DFT results

amorphous SiO2 after drying, with 1.4 free OH/nm² and exposed, strained Si centers, Si atom (in SiH3; bonded to 3 H, and to O of the surface) of reacted SiH4 (split into SiH3 (on O) and H (on Si)), adsorbed at an areal density of 0.69/nm² by PBEsol ΔSCF on r2SCAN+rVV10 geometries (remark: its lab check passed, but had no case like this; one small patch, and a learned potential made the glass; the surface is metastable, as it has a lower form; other products may be lower) => Si 2p3/2 binding energy (referenced to the vacuum level of the adsorbate-free surface, calibrated to one measured line) 107.61 eV, binding energy offset of the silicon 2p3/2 photoemission peak from the substrate's own peak -0.96 eV